DFT results

Sr2InSbO6 [P21/c, No. 14], T = 600 K by r2SCAN => κph 2.2 W m-1 K-1, kL (no isotope scattering) 2.2 W m-1 K-1, lattice thermal conductivity at a crystallite size of 100 nm 1.9 W m-1 K-1, thermal diffusivity of the lattice 0.74 mm²/s, ρc_v 2.91 MJ/(m³ K), heat-capacity-weighted anharmonic linewidth (% of frequency) 6.5
Zr2Pd2InSb [I-42d, No. 122], negative charge carriers (e⁻) by r2SCAN + spin-orbit coupling (remark: The undoped crystal's own electrons and holes change the coefficient by 10 μV/K or more up to 10¹⁸ per cm³ at 600 K and up to 10¹⁹ at 900 K, and the second set's often at heavier doping and lower temperature too. Those values hang on the gap, and on giving electrons and holes the same relaxation time. HSE06 gives these bands a gap of 0.63 eV) => maximum power factor divided by relaxation time at room temperature 14 ×10¹⁰ W/(m K² s), maximum power factor divided by relaxation time at 600 K 33 ×10¹⁰ W/(m K² s), maximum power factor divided by relaxation time at 900 K 53 ×10¹⁰ W/(m K² s)
GeSb2Te4 [R3m, No. 160] by r2SCAN+rVV10 => mean Ge on-site force constant 66 N/m, mean Sb on-site force constant 70 N/m, mean Te on-site force constant 69 N/m
ordered Mg0.5Hg0.25Zn0.25Se [I-42m, No. 121] by r2SCAN + spin-orbit coupling => relaxation-time-normalized electrical conductivity of the undoped crystal parallel to the a axis at 900 K 0.00041 ×10¹⁸ per Ω m s, intrinsic c-axis conductivity per unit relaxation time (σc/τ) at T = 900 K 0.00033 ×10¹⁸ per Ω m s